DFT results

formula & case & functional & remark & Ē_d,maj − E$_{V}$ of the lowest W d level in the CB [eV] & lower edge of the lowest majority-spin W d band in the conduction band relative to the VBM [eV] & E$_{top}$(lowest majority-spin W d, CB) − E$_{VBM}$ [eV] & occupation of the lowest conduction-band W d level in the majority spin channel [%] & share on W of the lowest majority-spin W d level in the conduction band [%] \\
\hline
rutile GeO$_{2}$ (P42/mnm) with a 2.08% W fraction on the Ge sublattice (7.5×10²⁰ cm⁻³) & neutral dopant superlattice, lattice fixed at the undoped r2SCAN value, D$_{2h}$ site, without SOC & r²SCAN & not checked against measurements; another form is close in energy, and other methods may prefer it; dopant states pin the Fermi level, so the carrier count is an estimate & 2.77 & 2.76 & 2.78 & 93 & 69 \\